Q: What does PBEsol ΔSCF on r2SCAN+rVV10 geometries give for a C atom (bonded to 2 H, N and C) of intact adsorbed HNEtMe on Mo(110) (clean surface) (surface coverage 0.89 nm⁻²) (remark: not checked against measurements)?
A: The core-level C 1s binding-energy shift (relative to C bonded to 2 H, N and C in gaseous HNEtMe, after adding the adsorbate-free surface's work function) is -0.66 eV.

Q: What does HSE06 give for the point defect Au_i in zircon-type hafnium(IV) silicate (Δμ_i = 0 for all elements, relative to the elemental phases) (remark: a lower state may be missing; not checked against measurements)?
A: The ΔH_f (E_F = E_VBM + E_g/2) is 7.27 eV, the equilibrium charge state for a mid-gap Fermi level is 1 e, the E_f(q = +3, E_F = E_VBM) is 0.89 eV, the E_f(q = +2, E_F = E_VBM) is 2.00 eV, the E_f(q = +1, E_F = E_VBM) is 3.65 eV and the E_f(q = -1, E_F = E_VBM) is 12.68 eV.

Task: estimate the PBEsol on r2SCAN+rVV10 geometries result for a freestanding ZrO2 membrane with (111) faces and 6 cation layers, derived from the polar oIII polymorph (Pca2_1) (polar axis c, with 1 × (OH⁻ added on the positive face and H⁺ added on the negative face), doped with 1 Al for Zr and 1 interstitial H per 46 Å² cell, dopants in the middle layers) (remark: not checked against measurements; sensitive to the arrangement of H; its sign can depend on which middle layer the dopants took).
Answer: E_vac offset change vs. undoped film (P+ face minus P− face) -0.14 eV

Q: What does B3LYP-D4/C-PCM give for the intermediate in the aqueous cleavage of the Ge-O bond of GeH3-OH by OH⁻ (3 further explicit waters, etchant at 1 mol/L, associative path; at this point: adduct)?
A: The Ge(central)–O(leaving) bond length is 2.041 Å.

Q: What does HISS give for a vacant N site near the interface of Si3N4 on both polar faces of GaN (N-face (000-1) GaN/a-Si3N4 interface 2, 1.4 Å into the Si3N4) (remark: one site in one model; a metastable level in HSE06; the same calculation in HSE06 missed its lab check)?
A: The (+1/0) charge transition level above the VBM of GaN is 3.65 eV and the (0/-1) charge transition level above the VBM of GaN is 2.58 eV.

Task: estimate the r2SCAN molecular dynamics result for the recoil ejection of NH3 from the surface of initially bare TiN(100), then modified (added H: 22.4 per nm²) (kick along the outward normal to the group NH3 as a whole, which has 1 N-Ti bond to the surface and whose N lies 0.64 Å below the highest atom, 0.71 nm² cell at 0 K, one trajectory after a recoil of 1.163 eV) (remark: may be off, as the trajectory didn't conserve energy well).
Answer: E_k of NH3 normal to the surface (t = 14.8 fs) 0.82 eV, E_k of NH3 normal to the surface (t = 34.3 fs) 0.45 eV, E_k of NH3 normal to the surface (t = 59.8 fs) 0.29 eV, E_k of NH3 normal to the surface (t = 88.3 fs) 0.24 eV and E_k of NH3 normal to the surface (t = 119.8 fs) 0.21 eV

Q: What does PBEsol (partly with r2SCAN force constants) + T-matrix and Boltzmann transport give for the point defect Cu_Ga in GaSb (gallium(III) antimonide) (N_defect = 1e20 cm^-3, charge state -2, free-carrier scattering omitted) (remark: the same calculation in r2SCAN missed its lab check on dopants that give free carriers; the defect's scattering is probably a little low; the host's gap nearly or wholly closes in this functional)?
A: The κ_ph at room temperature for a 20 nm phonon-boundary scattering length is 3.75 W/(m·K), the κ_ph at room temperature for a 100 nm phonon-boundary scattering length is 8.13 W/(m·K) and the κ_ph at room temperature for a 1000 nm phonon-boundary scattering length is 16.0 W/(m·K).

Q: What does HSE06 on r2SCAN geometries give for a Ga atom (bonded to 4 O; 3.65 Å from the defect) at an O vacancy (charge +2; the missing O was bonded to 2 Ga and 1 Zn; nearest metals Ga at 1.9 Å, Zn at 2.3 Å, Ga at 2.6 Å, Zn at 3.2 Å and Zn at 3.2 Å) in amorphous In-Ga-Zn oxide (In:Ga:Zn = 1:2:1) (remark: such values missed their lab check; a learned potential made the glass)?
A: The ⁷¹Ga quadrupolar coupling constant C_Q is 36.1 MHz.

Task: estimate the G0W0@ωB97X-D3(BJ)//ωB97X-D3(BJ) result for gaseous AsOBr (name: bromooxoarsenic).
Answer: vertical ionization energy from occupied level 1 (counted from the HOMO, degenerate levels as one) 10.7 eV, vertical ionization energy from occupied level 2 (counted from the HOMO, degenerate levels as one) 11.1 eV, vertical ionization energy from occupied level 3 (counted from the HOMO, degenerate levels as one) 13.2 eV, vertical ionization energy from occupied level 4 (counted from the HOMO, degenerate levels as one) 14.0 eV and vertical ionization energy from occupied level 5 (counted from the HOMO, degenerate levels as one) 18.8 eV

Task: estimate the DD-RSH-CAM result for Si on Zr's site in ZrO2 (space group P42/nmc) (remark: the carriers may be the host's own).
Answer: (0/2-) level's depth below the conduction band minimum 0.54 eV

Q: What does LAK on r2SCAN geometries give for an O atom (bonded to 2 In and 1 Ga at 1.85 to 2.21 Å) in amorphous In-Ga-Zn oxide (In:Ga:Zn = 2:3:1) (defect-free, quenched sample 3) (remark: such values missed their lab check; a learned potential made the glass)?
A: The ¹⁷O quadrupole coupling C_Q (eQV_zz/h) is 4.30 MHz.

Task: estimate the r2SCAN+rVV10 result for a surface O atom (bonded to H and Ta, and to Al of the adsorbate; 1.0 Å below the adsorbate-free surface's top heavy atom) beside the adsorbed product of the step O-H* + AlMe2(OiPr) → O-AlMe(OiPr)* + CH4 on OH-terminated amorphous Ta2O5 (4.7 OH nm⁻²) (surface coverage 0.79 nm⁻²) (remark: one small patch, and a learned potential made the glass; the surface is metastable, as it has a lower form; the product may have lower forms).
Answer: d_O-H 0.97 Å, d_O-Ta 2.14 Å and length of the O-Al bond to the adsorbed species 1.82 Å

Task: estimate the r2SCAN with semicore states result for an O atom (bonded to 2 In and 1 Zn at 1.92 to 2.22 Å) in In-Ga-Zn oxide (amorphous, 3:1:1 metal atomic ratio) (sample 5, generated by quenching, no defect introduced) (remark: such values missed their lab check; a learned potential made the glass).
Answer: ¹⁷O quadrupole coupling C_Q (eQV_zz/h) 5.44 MHz

Task: estimate the PBEsol ΔSCF on r2SCAN+rVV10 geometries result for a Zn atom (bonded to 3 O of the surface) of the adsorbed product of the step O-H* + O-ZnMe* → (O)2Zn* + CH4 (earlier: ZnMe2 binds at O-H and loses Me as CH4) on amorphous SiO2 with 4.1 OH per nm² (coverage 0.69 per nm²) (remark: not checked against measurements; one small patch, and a learned potential made the glass; the surface is metastable, as it has a lower form; the product may have lower forms).
Answer: core-level Zn 2p3/2 binding-energy shift (relative to Zn bonded to 2 C in gaseous ZnMe2) 0.12 eV

Task: estimate the optB86b-vdW on r2SCAN geometries result for Si migration by the interstitial mechanism in W (space group Pm-3n) (remark: not checked against measurements; activation energies built on it missed their lab check).
Answer: migration barrier in all three dimensions 0.25 eV

Q: What does LDA give for wurtzite Zn0.67Mg0.33O with Si on 2.08% of the cation sites and compensating vacancies on 2.08% of the cation sites (stress-free, one quasi-random Zn30Mg16SiO48 cell, single domain) (remark: not checked against measurements)?
A: The elastic stiffness coefficient c11 (Voigt notation) is 194 GPa, the elastic stiffness coefficient c12 (Voigt notation) is 113 GPa, the elastic stiffness coefficient c13 (Voigt notation) is 104 GPa, the elastic stiffness coefficient c33 (Voigt notation) is 189 GPa and the elastic stiffness coefficient c44 (Voigt notation) is 40 GPa.

Task: estimate the harmonic transition-state theory on RPBE//rev-vdW-DF2 result for the H-elimination step cyclo[CH2CH2CH2CH2CH2CH]* → cyclo[CH2CH2CH2CH2CHCH]* + H* on an Rh(100) slab.
Answer: log₁₀ of the forward rate constant k_f (s⁻¹) at 200 °C 10.3, log₁₀ of the forward rate constant k_f (s⁻¹) at 300 °C 10.8, log₁₀ of the forward rate constant k_f (s⁻¹) at 400 °C 11.1 and 300 °C reverse rate constant per site at unit coverages, log10(k/s⁻¹) 7.6

Task: estimate the r2SCAN-D4//ωB97X-D3(BJ) result for the gas-phase dissociative ionization e⁻ + Cr(CO)5(SMe2) → Cr(CO)5 + Me2S⁺ + 2 e⁻ (remark: not checked against measurements).
Answer: thermochemical reaction threshold ΔE(0 K) 9.87 eV

Task: estimate the ωB97M-V/SMD//B3LYP-D4 result for the first transition state in the aqueous oxidation of the Ge-Ge bond of Ge(OH)2-Ge on an edge of a ten-atom cage cut from germanium and capped with H, as on a (100) face (a cluster model of germanium) by HO2⁻ (3 further explicit waters, etchant at 1 mol/L, multistep oxidation; at this point: Ge-O forms).
Answer: Wiberg bond index (WBI) for the Ge-Ge bond to the departing group 0.93, IAO-derived charge of the germanium center 0.91 e, IAO charge on the leaving Ge 0.03 e and WBI(Ge–O, forming) 0.08

Task: estimate the r2SCAN on HSE06 geometries result for Mg_Si-O_C in 4H-carborundum (4H polytype, charge -1, spin 1/2, on the hexagonal site of C and the quasi-cubic site of Si, about Cs symmetry, nucleus: Si with 4 C at 1.88 to 1.90 Å, 2.72 Å from the atom with the most spin, mean of 2 alike) (remark: the isotropic part lacks core polarization).
Answer: Si-29 contact hyperfine constant -30.4 MHz and anisotropic HF interaction constant b for ²⁹Si (defined by A∥ = a + 2b) -1.33 MHz

Task: estimate the PBEsol result for Hf0.5Zr0.5O2 (polar orthorhombic, No. 29) doped with La on 12.5% of cation sites and F on 6.25% of anion sites (fully relaxed, single Hf14Zr14La4O60F4 SQS) (remark: not checked against measurements).
Answer: bulk modulus (Voigt–Reuss–Hill average) 193 GPa and G_VRH 88 GPa

Task: estimate the r2SCAN+rVV10 result for a surface Hf atom (bonded to 6 O, and to O of the adsorbate; 1.0 Å below the adsorbate-free surface's top heavy atom) beside reacted Si(OEt)4 (split into C6H15O3Si (on Hf and O) and C2H5O (on Hf)) on HfO2(001) (monoclinic, clean surface) (surface coverage 0.95 nm⁻²) (remark: the surface is metastable, as it has a lower form; other products may be lower).
Answer: min. Hf-O bond distance 1.98 Å, largest bonded Hf–O distance 2.65 Å and length of the Hf-O bond to the adsorbed species 2.35 Å

Q: What does a mean-field microkinetic model on optB88-vdW//rev-vdW-DF2 (worse than guessing on published processes) give for thermal ALD of Ni2Si on Ni-terminated δ-Ni2Si(100) (axes b < a < c) from Ni(dmap)2, then SiH2I2 (doses: 10 Pa for 2 s then 100 Pa for 10 s, with 5 s purges, dmap: 1-dimethylamino-2-propoxide) (remark: this model missed its lab check; growth from the precursor alone may be false; the model has no sink for the precursor's carbon, so any that stays limits growth; some by-products' volatility is assumed; saturation is unsure, as dense layers rebuild the surface; no growth of Ni2Si, with solid SiO2 favoured; that may be false, as this functional puts deposition too far uphill; not yet steady)?
A: The net Ni atom uptake per ALD cycle at 200 °C is 0.0086 atoms/nm² and the net Si atom uptake per ALD cycle at 200 °C is 0.017 atoms/nm².

Task: estimate the PBEsol result for anatase TiO2 co-doped with 1 In and 1 V on Ti sites per 16 formula units (relaxed to zero stress, lowest-energy configuration sampled, SG P1, axes as in ideal anatase, a ≤ b) (remark: not checked against measurements; the cell is polar, so this may be a frozen ferroelectric's response; includes local shifts around the defects).
Answer: ionic polarisation using formal charges 5.7 μC/cm2